monoclinic GeN2OSi [P2_1], +2.25% biaxial strain parallel to (100)
functional: HSEsol
calculated minimum direct energy gap: 4.823 eV

SnPtSe4 [C2/m], -2.4% biaxial strain in the (100) plane
functional: PBE+D3(BJ)
first-shell Se bond distance (max.): 2.687 Å
ε_⊥ (normal to the (100) plane): 4.678 %